Simulation summary

compound & symmetry & system & functional & result \\
\hline
CdCr2VO6 & R3 & R3 order with 100% unlike pairs & PBEsol+DMFT & largest long-lived d-shell local moment in the paramagnetic state 2.912 μ_B; largest instantaneous d-shell magnetic moment 3.058 μ_B \\
rhombohedral platinum nickel selenide (Pt3NiSe8) & R-3m & - & PBEsol+DMFT & largest long-lived d-shell local moment in the paramagnetic state 0.104 μ_B; largest instantaneous d-shell magnetic moment 1.101 μ_B; quasiparticle mass enhancement 1.076 \\
tetragonal magnesium copper tungsten nitride (MgCu2WN4) & I-42m & - & PBEsol+DMFT & largest long-lived d-shell local moment in the paramagnetic state 0.025 μ_B; largest instantaneous d-shell magnetic moment 0.489 μ_B; quasiparticle mass enhancement 1.014 \\
tetragonal GeNb2C2Sn & I-4m2 & - & PBEsol+DMFT & largest long-lived d-shell local moment in the paramagnetic state 0.200 μ_B; largest instantaneous d-shell magnetic moment 1.710 μ_B; quasiparticle mass enhancement 1.115 \\